Simulation summary

Formula & Symmetry & Functional & Remark & Result \\
\hline
orthorhombic LaCu$_{2}$Al$_{4}$Si & Pmm2, no. 25 & r2SCAN meta-GGA & - & plasma frequency 4.10 eV; rms Fermi velocity 7.49 ×10⁵ m/s; resistivity times mean free path 24.7 ×10⁻¹⁶ Ω m²; lowest plasma frequency 1.97 eV; highest plasma frequency 5.20 eV; resistivity times mean free path along best axis 16.2 ×10⁻¹⁶ Ω m² \\
monoclinic LaC$_{2}$IO$_{6}$ & C2/c, no. 15 & HSE06 hybrid DFT & - & theoretical least direct gap 4.35 eV; theoretical band gap with spin-orbit coupling 4.16 eV; theoretical least direct gap with spin-orbit coupling 4.20 eV \\
La2NiHfS5 & Cmc21 & r2SCAN meta-GGA & - & plasma frequency 0.41 eV; rms Fermi velocity 1.62 ×10⁵ m/s; resistivity times mean free path 533 ×10⁻¹⁶ Ω m²; lowest plasma frequency 0.32 eV; highest plasma frequency 0.52 eV; resistivity times mean free path along best axis 345 ×10⁻¹⁶ Ω m² \\
hexagonal NbNi$_{6}$Ga & P-6m2, no. 187 & r2SCAN meta-GGA & - & formation energy -0.23 eV/atom \\
YZr2Ru3 & P4/mmm & r2SCAN meta-GGA & - & mean interband ε2 from 800 to 2500 nm 22 \\
rhombohedral AgBiP$_{2}$Se$_{6}$ & R-3, no. 148 & r2SCAN+rVV10 & - & bulk modulus 27 GPa \\
orthorhombic CaNi$_{6}$Zn$_{6}$ & Immm, no. 71 & r2SCAN meta-GGA & - & plasma frequency 3.99 eV; rms Fermi velocity 3.97 ×10⁵ m/s; resistivity times mean free path 13.2 ×10⁻¹⁶ Ω m²; lowest plasma frequency 2.98 eV; highest plasma frequency 5.17 eV; resistivity times mean free path along best axis 8.72 ×10⁻¹⁶ Ω m² \\
orthorhombic Cr$_{2}$MnRuN & Amm2, no. 38 & r2SCAN meta-GGA & - & nearest neighbours (Cr–N) 1.94 Å; nearest neighbours (Mn–N) 1.96 Å; nearest neighbours (Cr–Ru) 2.65 Å \\
monoclinic Rb2CeI4Br2 & C2/m & r2SCAN+rVV10 & - & field gradient Vzz (Rb) -1.31 ×10²¹ V/m²; field gradient's asymmetry (Rb) 0.18; quadrupole coupling size (Rb) 4.21 MHz; highest NQR line (Rb) 2.12 MHz; field gradient Vzz (Ce) -7.40 ×10²¹ V/m²; field gradient's asymmetry (Ce) 0.20 \\
Sr3Zn4Sn4 & Immm & r2SCAN meta-GGA & - & absorption of a small sphere in water (400 to 700 nm) 13 μm²/μm³; absorption of a small sphere in water (700 to 1350 nm) 5.5 μm²/μm³ \\
cubic ScRhIr$_{6}$ & Fm-3m, no. 225 & r2SCAN meta-GGA & - & colour CIELAB (L*) 89; colour CIELAB (a*) 0.00; colour CIELAB (b*) 3; colour CIELAB (C*) 3 \\
monoclinic Mg$_{3}$Ag$_{4}$Zn$_{2}$ & C2/m, no. 12 & r2SCAN meta-GGA & - & field gradient Vzz (Zn) 0.39 ×10²¹ V/m²; field gradient's asymmetry (Zn) 0.16; quadrupole coupling size (Zn) 1.15 MHz; highest NQR line (Zn) 0.343 MHz \\
tetragonal Hf$_{4}$CoAg & P4/mmm, no. 123 & r2SCAN meta-GGA & - & plasma frequency 3.17 eV; rms Fermi velocity 3.70 ×10⁵ m/s; resistivity times mean free path 20.9 ×10⁻¹⁶ Ω m²; lowest plasma frequency 1.58 eV; highest plasma frequency 3.72 eV; resistivity times mean free path along best axis 14.9 ×10⁻¹⁶ Ω m² \\
MgPdAgIn & F-43m & r2SCAN meta-GGA & metallic, and in good metals electrons carry most of the heat & electronic thermal conductivity by Wiedemann Franz at 300 K 120 W/(m K); bulk over shear modulus 3.10; longitudinal sound speed 4.17 km/s; transverse sound speed 1.98 km/s; mean sound speed 2.23 km/s; Debye temperature 255 K; minimum lattice thermal conductivity 0.67 W/(m K) \\
orthorhombic Cu$_{3}$Au$_{2}$ & Immm, no. 71 & r2SCAN meta-GGA & - & absorption of a small sphere in water (400 to 700 nm) 28 μm²/μm³; absorption of a small sphere in water (700 to 1350 nm) 2.1 μm²/μm³ \\
orthorhombic Lu$_{2}$Ir$_{3}$Si$_{5}$ & Ibam, no. 72 & r2SCAN meta-GGA & - & elastic constant (C11) 287 GPa; elastic constant (C12) 156 GPa; elastic constant (C13) 120 GPa; elastic constant (C22) 277 GPa; elastic constant (C23) 136 GPa; elastic constant (C33) 252 GPa \\
HgZnSe2 & Pna21 & r2SCAN+rVV10 & - & electrons per atom (filled shells, Hg 5d) 10; band centre from the valence band top (filled shells, Hg 5d) -6.54 eV; electrons per atom (filled shells, Zn 3d) 10; band centre from the valence band top (filled shells, Zn 3d) -6.58 eV; electrons per atom (filled shells, Se 4p) 5.1; band centre from the valence band top (filled shells, Se 4p) -2.56 eV \\
orthorhombic K$_{4}$Au$_{2}$SbAs & Amm2, no. 38 & r2SCAN+rVV10 & - & mean electron effective mass 0.34 m_e \\
hexagonal Mn$_{3}$Al$_{10}$ & P6$_{3}$/mmc, no. 194 & r2SCAN meta-GGA & metallic, and in good metals electrons carry most of the heat & bulk over shear modulus 1.43; longitudinal sound speed 7.27 km/s; transverse sound speed 4.37 km/s; mean sound speed 4.83 km/s; Debye temperature 586 K; minimum lattice thermal conductivity 1.5 W/(m K) \\
Y2ScSnC & P4/mmm & r2SCAN meta-GGA & - & band centre from the Fermi level (filled shells, Sn 5p) -2.59 eV; electrons per atom (filled shells, C 2p) 3.4; band centre from the Fermi level (filled shells, C 2p) -2.68 eV \\
tetragonal VZnGa$_{2}$ & I-4m2, no. 119 & r2SCAN meta-GGA & - & elastic constant (C11) 211 GPa; elastic constant (C12) 107 GPa; elastic constant (C13) 62.2 GPa; elastic constant (C33) 210 GPa; elastic constant (C44) 75.4 GPa; elastic constant (C66) 123 GPa \\
rhombohedral LaSc$_{2}$Pd$_{4}$Zn & R-3m, no. 166 & r2SCAN meta-GGA & - & colour CIELAB (L*) 73; colour CIELAB (a*) 7; colour CIELAB (b*) 3; colour CIELAB (C*) 7 \\
monoclinic Rb$_{3}$AsCl$_{6}$ & P2$_{1}$/c, no. 14 & r2SCAN with spin–orbit coupling & - & valence spin splitting 0.00 meV; valence spin splitting coefficient α 0.00 eV Å; conduction spin splitting 0.00 meV; conduction spin splitting coefficient α 0.00 eV Å \\
orthorhombic YTaPd$_{2}$Sn$_{2}$ & Pmn2$_{1}$, no. 31 & HSE06 hybrid DFT & - & theoretical band gap 0.52 eV \\